Computed values

Task: estimate the the study of adsorption in HSE06+D4 (starting from r²SCAN's structures) result for a (112)-oriented surface of AuCu in I41/amd.
Answer: ΔE_ads of O (HSE06-D4) 1.92 eV, ΔE_ads(OH) at the HSE06-D4 level 0.39 eV and ΔΔE_ads(O − OH) with the D4-corrected HSE06 hybrid functional 1.52 eV

Task: estimate the HSEsol result for Sr5O9As2 in P1.
Answer: calculated minimum direct band gap 4.25 eV, mass per unit volume 4.59 g/cm3 and energy above the lowest-energy combination of other phases 56 meV atom⁻¹

Q: What does HSE06 give for ZnO in F-43m?
A: The calculated minimum direct band gap is 2.43 eV.
Measurements on it find a band gap of 3.27 eV (zinc blende).

Task: estimate the r2SCAN result for Ta2Th3N7 in I4/mmm.
Answer: ΔEf -1.6 eV/atom

Q: What does the study of a defect (r²SCAN+rVV10, along one configuration coordinate) give for Si_P in GePBr in Pnma?
A: The room-temperature spectral width of the acceptor emission is 0.33 eV and the HR factor of the defect is 14.3.

Q: What does r²SCAN+U (on a learned potential's structures, which DFT didn't relax again where its forces were small, with any size correction from that potential's own relaxations) give for NiAlCrO4 in Imma (ion: O, by: vacancy, directions: 1) (remark: here with no correction for the supercell's size)?
A: The O vacancy migration barrier along the lowest-energy path is 1.32 eV.

Task: estimate the r2SCAN result for InFePt2 in P4/mmm.
Answer: ΔEf -0.4 eV/atom

Q: What does r2SCAN give for Al3Mo8N16 in R-3m?
A: The G is 205 GPa and the Young modulus is 502 GPa.

Task: estimate the B3LYP result for LaCu16Zn8Ge7S31Br in Cm.
Answer: average volume per atom 20 Å^3/atom

Task: estimate the r2SCAN result for Sc3Ga2 in P4/mbm (no spin).
Answer: ΔEf -0.6 eV/atom

Task: estimate the r2SCAN result for the (101) surface of RhPtGe2 in Pmn21 (slab: large).
Answer: r²SCAN ΔE_ads(H) -0.38 eV

Q: What does r2SCAN give for He_i in Sc2N in R-3m?
A: The E_bind (single He interstitial) is -1.86 eV, the volume change on inserting one He atom is 4.7 Å³ and the net spin moment change of the simulation cell after inserting one helium atom is 0.00 μ_B.

Task: estimate the HSE06+D3 result for HgBiF8 in P-1.
Answer: calculated band-gap energy 3.0 eV

Task: estimate the PBEsol result for LaNiIn in Pnma.
Answer: ΔEf -0.5 eV/atom

Q: What does r2SCAN give for WTaC2 in P63/mmc?
A: The bulk modulus B is 356 GPa.

Task: estimate the r2SCAN result for Pr2NiSn6 in Cmmm.
Answer: G 39 GPa and Young modulus 98 GPa

Q: What does r2SCAN give for a (20-1)-oriented surface of GaCuBa in C2/m?
A: The electron work function is 2.0 eV.

Task: estimate the r²SCAN+rVV10 result for a (01-13)-oriented surface of AlSiAs4Te3 in P-3.
Answer: surface energy σ 0.4 J/m^2

Task: estimate the r²SCAN+rVV10 result for a (112)-oriented surface of In3Sc8Ca3S16 in C2/m (remark: perhaps lowered by a distortion).
Answer: surface energy σ 0.6 J/m^2

Task: estimate the r2SCAN result for Pt3Ni2Ta4 in I4/mmm.
Answer: average volume per atom 16 Å^3/atom

Q: What does r²SCAN+rVV10 give for MoPo2 in P63/mmc?
A: The vacuum-level shift from one side of a freestanding layer to the other is 0.00 eV.

Task: estimate the r2SCAN result for Al9Nb2Zr4Mg2Sc2 in P-6m2.
Answer: G 80 GPa and Young modulus 192 GPa

Task: estimate the r2SCAN result for the (001) surface of BaRh8Ga6Bi2 in P4/mmm.
Answer: electron work function 2.1 eV

Task: estimate the r2SCAN result for Lu4Na2Si8PN17 in Cm.
Answer: ΔEf -1.4 eV/atom